We ran optB86b-vdW on a ZrSSe (Se-Zr-S from the bottom) on SnSe<sub>2</sub> bilayer in AbC AbC stacking (stacking listed bottom to top, anions in uppercase, layers strained to a common in-plane lattice constant) (remark: not checked against measurements) and found that its E<sub>v</sub> vs. top-surface vacuum level is -5.888 eV and its conduction-band minimum (CBM) measured from the upper-surface vacuum level is -5.340 eV.

When the transition state of the gas-phase protolysis TaH3Cp2 + CH3CH2OH → TaH3(CH3CH2O)Cp + CpH (singlet path) is calculated with ωB97X-D3(BJ), the imaginary-mode wavenumber (magnitude) is 1073 cm⁻¹ and the Σq_Hirshfeld (atoms of reactant 1) is -0.05 e.

When the etch step SF6(g) → 3 F (each on 1 Al) + SF3 (on 1 N) (SF6 breaking its S-F bond) on bare AlN(10-10) (0.93 nm² cell) is calculated with r²SCAN+rVV10, the scissile F–S bond length in the transition structure is 1.72 Å and the lower limit for the imaginary reaction-coordinate frequency of the activated complex is 531 cm⁻¹.

When a Si<sub>Se</sub> center in triclinic ordered GeSe<sub>0.25</sub>S<sub>0.75</sub> in No. 2 (alloy with ordered site occupancies) is calculated with HSE06 (remark: not converged with the cell's size; a charge may not be stable), the acceptor ionization energy (0/−1) is 0.66 eV, the E<sub>CBM</sub> - E(0/−1) is 0.98 eV, the E(−1/−2) - E<sub>VBM</sub> is 0.66 eV and the E<sub>CBM</sub> - E(−1/−2) is 0.97 eV.

When the (F<sub>O</sub> + V<sub>Mg</sub>) complex in periclase (magnesium oxide) (charge +1, spin 1, about Cs symmetry, nucleus: O with 6 Mg at 2.05 to 2.14 Å, 5.91 Å from the atom with the most spin) is calculated with PBEsol on HSE06 geometries (remark: HSE06, which gave the structure, may spread the hole too far), the a<sub>iso</sub>(¹⁷O) is -0.56 MHz, the electron–nuclear dipolar coupling constant T for ¹⁷O (A∥ = A<sub>iso</sub> + 2T) is -3.16 MHz, the quadrupolar coupling constant χ of oxygen-17 is -0.62 MHz and the net unpaired spin inside the atomic Voronoi polyhedron is 0.040 electrons.

When a Mn<sub>Sn</sub> center in rutile tin dioxide in No. 136 (charge 0, spin 3/2, about D2h symmetry, nucleus: Mn with 6 O at 1.94 to 1.96 Å, part of the defect and with the most spin) is calculated with PBEsol on HSE06 geometries, the net unpaired spin inside the atomic Voronoi polyhedron is 2.771 electrons.

When copper on Si sites in the tetragonal WSi<sub>2</sub>(110) / N-terminated TiN(111) coincidence interface (solute replacing the most open Si atom, one per 0.71 nm², 4:9 surface-cell coincidence, 0.2° rotation, strain on TiN 1.2% and 0.4%) is calculated with r2SCAN (remark: not checked against measurements; an idealized interface, with no sites tried inside the TiN), the energy of the segregated solute minus that of the solute on a substitutional site in bulk WSi<sub>2</sub> is 0.08 eV.

When the O atom (of those within 4 Å) whose 1s level changes most at an O vacancy (charge +2) in amorphous InGaZnO_x (In/Ga/Zn molar ratio 4/1/1) is calculated with LAK with a full core hole on r²SCAN geometries (remark: such values missed their lab check; a learned potential made the glass; some sites include a lasting rearrangement of the glass), the ⟨E<sub>onset</sub>⟩ of the O K edge (mean of 5 sites coordinated to 3 In, σ<sub>abs</sub> = 0.25 Mb, broadening 1 eV, aligned to exp. ZnO peak) is 530.94 eV, the ⟨E<sub>onset</sub>⟩ of the O K edge (mean of 6 sites coordinated to 4 In, σ<sub>abs</sub> = 0.25 Mb, broadening 1 eV, aligned to exp. ZnO peak) is 531.25 eV, the mean O K-edge absorption onset over the 4 sites bonded to 1 In, 1 Ga and 1 Zn (cross-section threshold 0.25 Mb, 1 eV broadening, calibrated to the measured ZnO peak) is 531.50 eV, the center of gravity of the O K-edge absorption from 528 to 548 eV (mean of 31 sites, 1 eV broadening, energy scale calibrated to the measured ZnO peak) is 538.29 eV, the centroid energy E<sub>c</sub> of the O K-edge X-ray absorption spectrum (integration window 528–548 eV, 1 eV broadening, measured ZnO peak as energy calibrant, smallest value for 31 sites) is 537.84 eV and the spectral centre of mass of the O K-edge absorption (528 to 548 eV, 1 eV smearing, calibrated using the measured peak of ZnO, maximum among 31 sites) is 538.89 eV.

We ran HSE06 on Cr adatom on free-standing monolayer phosphorene (remark: depends on the cell's size; the same atoms are lower as another defect; such values missed their lab check) and found that its acceptor ionization energy (0/−1) is 1.80 eV, its E<sub>CBM</sub> - E(0/−1) is -0.20 eV and its (0/-1) charge transition level relative to the vacuum level is -3.66 eV.

When platinum impurity atoms dissolved in orthorhombic dimolybdenum carbide (Mo<sub>2</sub>C) in No. 60 (chemical-potential range limited by precipitation of the pure elements or by vacancies forming spontaneously, without other compounds as competing phases) is calculated with optB86b-vdW on r²SCAN geometries (remark: the same calculation in r2SCAN missed its lab check), the equilibrium E<sub>a</sub> for Mo-vacancy-assisted diffusion from the ground-state site, Mo-rich is 5.07 eV and the C-rich equilibrium activation enthalpy of diffusion via V_Mo, with its most stable site as the zero of energy is 4.79 eV.

When an Al<sub>i</sub> center in hexagonal lanthanum oxide in No. 164 (growth conditions chosen to minimise the dopant's formation energy, Al chemical potential -0.43 eV referenced to the element) is calculated with r²SCAN with HSE06 band edges (remark: a lower state may be missing; not checked against measurements), the E<sub>f</sub>(q = 0, E<sub>F</sub> = E<sub>VBM</sub>) is 4.96 eV and the E<sub>f</sub>(q = -1, E<sub>F</sub> = E<sub>VBM</sub>) is 9.78 eV.

When an O atom (bonded to 1 In, 1 Ga and 2 Zn; 3.09 Å from the defect) at interstitial H (charge -1; as a hydroxyl; nearest metals Zn at 2.5 Å, Zn at 2.6 Å, In at 2.8 Å, Ga at 3.0 Å and In at 3.2 Å) in amorphous InGaZnO_x (In/Ga/Zn molar ratio 2/1/3) is calculated with HSE06 on r²SCAN geometries (remark: such values missed their lab check; a learned potential made the glass; it may ionize in a larger cell; metals trap two of the electrons, and in HSE06 such forms are almost never as stable as charge +1; includes a lasting rearrangement of the glass; the sign means little, as η is near 1), the nuclear quadrupole coupling constant C_Q of ¹⁷O is -2.19 MHz.

We ran r²SCAN ΔSCF on a Ru atom (bonded to 9 Ru at 2.56 to 2.73 Å and 1 Al at 2.60 Å; in the electrode's outer plane) in a stack of pair of Ru(0001) electrodes separated by amorphous Al<sub>2</sub>O<sub>3</sub> (remark: atoms' shifts narrowly missed their lab check; one small model of the interface; the stack has a lower, rebuilt form) and found that its Ru 3d binding energy relative to gas-phase RuO<sub>4</sub> (solid referenced to the Fermi level, gas to the vacuum level) is -15.61 eV and its relative Ru 3d binding energy (mean line inside the electrode set to zero) is -0.47 eV.

When the (C<sub>O</sub> + Ta<sub>Hf</sub>) complex in polar orthorhombic hafnium oxide in No. 29 (minimum-energy configuration at every charge state) is calculated with DD-r²SCAN (remark: not checked against measurements), the defect relaxation volume in charge state -3 at E<sub>F</sub> = E<sub>VBM</sub> is 10.7 Å³, the relaxation volume for q = -3, E<sub>F</sub> at the CBM is 5.2 Å³, the dE_f/dε_∥ ((001) biaxial strain, tension positive, charge state -3, E<sub>F</sub> = E<sub>VBM</sub>) is -128 meV/% and the formation energy strain slope, uniaxial tension ∥ [100], q = -3, E<sub>F</sub> − E<sub>VBM</sub> = 0 is -8 meV/%.

We ran PBEsol on the band of the Si-O stretch of OH bonded to Si (mixed with the motion of the slab's own bonds; the higher in wavenumber of 2 such; one mode per cell) at the reacting site after the step Mg-O-H* + HfCl4 → Mg-O-HfCl3* + HCl (earlier: MgCp2 binds at O-H and loses Cp as CpH, then H2O replaces the grafted group's Cp with OH, releasing CpH) on hydroxylated α-cristobalite SiO<sub>2</sub>(101) (single silanols, 4.9 OH/nm²) (computational cell 1.6 nm² in area) (remark: not checked against measurements; the product may have lower forms; rough, from few k-points) and found that its in-plane infrared intensity I<sub>x</sub> + I<sub>y</sub> per cell is 110 km/mol.

When the reaction MoCp2* → Mo(cyclo[CCHCHCHCH])(Cp)* + H* on Si-terminated hexagonal MoSi2(10-11) is calculated with harmonic transition-state theory on rev-vdW-DF2 (remark: this method missed its lab check on barriers; a lower path, on which other bonds change too, may exist; a much lower path may exist), the log10 of the backward rate constant in site⁻¹ s⁻¹ at 300 °C and unit coverages is -2.3.